Pd-Au compound Pd₅Au₇, (100) thin film, ~13 Å thick ({10-12} of the parent hexagonal lattice) by HISS -> DOS within ~0.2 eV of E_F 0.256 states/eV per atom
Hf2AsP [P63/mmc], (11-20) surface, 9.2 Å film by HSE06 -> DOS within ~0.2 eV of E_F 0.319 states/eV per atom
Sc4Au3Ge [R-3m] by PBEsol -> DOS within ~0.2 eV of E_F 0.766 states/eV per atom, shear modulus (VRH average) 13.62 GPa, VRH Young's modulus 39.20 GPa, C11 162.2 GPa, C12 93.56 GPa, C13 79.05 GPa
Ni-Sn compound Ni₂Sn₃ [P6₃/mmc, #194], (0001) slab, 18.5-Å-thick slab by HSE06 -> DOS within ~0.2 eV of E_F 0.352 states/eV per atom
Fe-Co-Ni compound FeCo₃Ni₈ [P-31m, #162], (10-10) slab, 7.4-Å-thick slab by PBEsol -> DOS within ~0.2 eV of E_F 1.316 states/eV per atom, spin polarization near the Fermi level -77.37 %, largest local spin magnetic moment μ_spin 2.721 μB
Fe4IrAl5 [P4/mmm], (110) surface, 6.1 Å film by r2SCAN -> DOS within ~0.2 eV of E_F 0.562 states/eV per atom, spin polarization near the Fermi level -36.34 %, largest local spin magnetic moment μ_spin 2.770 μB
Ti-Cu-Al compound Ti₂CuAl₃ [P6₃/mmc, #194], (10-10) slab, 4.4-Å-thick slab by r2SCAN -> DOS within ~0.2 eV of E_F 0.798 states/eV per atom, spin polarization near the Fermi level 0.28 %, largest local spin magnetic moment μ_spin 0.866 μB
Ba₃Ge₄ (barium germanide) [Immm, #71], (0 1 0) slab, 7.5-Å-thick slab by HSE06 -> DOS within ~0.2 eV of E_F 0.403 states/eV per atom
ScPt₂Si₂ (scandium platinum silicide) [P4/nmm, #129], (1 0 0) slab, 5.8-Å-thick slab by r2SCAN+SOC (remark: doubtful) -> DOS within ~0.2 eV of E_F 0.566 states/eV per atom
Mg-Au-Ag compound Mg₂Au₂Ag₃ [C2/m, #12], (1 0 0) slab, 8.8-Å-thick slab by MS0 -> DOS within ~0.2 eV of E_F 0.290 states/eV per atom
Pd-Au-In compound PdAu₄In, (100) thin film, thickness: approx. 9 Å, indexing: ordered cell, substitution: Ni for outermost Au by r2SCAN (remark: doubtful) -> DOS within ~0.2 eV of E_F 0.778 states/eV per atom
Sr-Ca-Au-Ga compound SrCaAu₂Ga₂ [P-3m1, #164], (11-20) slab, 9.1-Å-thick slab by rev-vdW-DF2 -> DOS within ~0.2 eV of E_F 0.567 states/eV per atom